Simulation summary

| Formula | Case | Method | Remark | Length of the breaking Pt-C bond in the transition state [Å] | ν_imag of the transition state (magnitude, slab frozen) [cm⁻¹] | net Bader charge of the adsorbate at the transition state [e] | ΔZPE‡ (forward) [eV] |
|---|---|---|---|---|---|---|---|
| reaction Pt(CH3)2(cod)* → Pt(CH3)(cod)* + CH3* on Pt(111) | cod: 1,5-cyclooctadiene | rev-vdW-DF2 | it probably has a faster way to split | 2.31 | 287 | 0.36 | -0.08 |